intermediate in the gas-phase exchange of ligands between RhCl3 and BBr3 to give RhBrCl2 and BBr2Cl, spin singlet, original and newly formed bonds coexisting by ωB97X-D3(BJ) (remark: a ground state's spin is unsure) -> S − ΣS(free reactants) at 298 K, 1 bar -181.0 J/(mol K)
product complex of the gas-phase protolysis MoCp2Cl2 + HI → MoCp2ClI + HCl, S = 0 by ωB97X-D3(BJ) -> S − ΣS(free reactants) at 298 K, 1 bar -144.9 J/(mol K), Hirshfeld fragment charge (first reactant) 0.13 e
the product complex of the gas-phase ligand exchange HfH3(CH3O) + SiH4 → HfH4 + SiH3OCH3, singlet by ωB97X-D3(BJ) -> S − ΣS(free reactants) at 298 K, 1 bar -132.9 J/(mol K), additional inter-reactant Hf–Si bond distance 3.15 Å, Hf-Si Mayer bond order (extra bond between the reactants) 0.17, Hirshfeld fragment charge (first reactant) 0.05 e
reactant complex of the gas-phase silylation Ni(acac)2 + SiH2Cl2 → Ni(SiHCl2)(acac) + Hacac, triplet; Hacac: acetylacetone (enol), acac: acetylacetonate by ωB97X-D3(BJ) (ωB97X-V for some structures) (remark: a ground state's spin is unsure) -> S − ΣS(free reactants) at 298 K, 1 bar -165.3 J/(mol K)
reactant adduct in the vapor-phase protolysis step Ti(CH3O)F3 + CH3OH → Ti(CH3O)2F2 + HF, S = 0 by ωB97X-D3(BJ) -> S − ΣS(free reactants) at 298 K, 1 bar -155.0 J/(mol K), Hirshfeld fragment charge (first reactant) -0.22 e
reactant complex of the gas-phase abstraction Ir(EtCp)(CO)2 + CH3 → Ir(cyclo[C(CH2CH2)CHCHCHCH])(CO)2 + CH4, doublet spin state by ωB97X-D3(BJ) -> S − ΣS(free reactants) at 298 K, 1 bar -103.2 J/(mol K), Hirshfeld fragment charge (first reactant) 0.01 e, α minus β electron population on the first reactant's atoms 0.02
reactant complex of the gas-phase oxidative addition Ir(hfac)(CO)2 + N2H4 → Ir(hfac)(NH2)2(CO)2, singlet; hfac: hexafluoroacetylacetonate by ωB97X-D3(BJ) -> S − ΣS(free reactants) at 298 K, 1 bar -147.4 J/(mol K), Hirshfeld fragment charge (first reactant) -0.25 e
the reactant complex of the gas-phase oxidative addition Ir(acac)(CO) + PH3 → IrH(acac)(PH2)(CO), singlet; acac: acetylacetonate by ωB97X-D3(BJ) -> S − ΣS(free reactants) at 298 K, 1 bar -157.3 J/(mol K), Hirshfeld fragment charge (first reactant) -0.22 e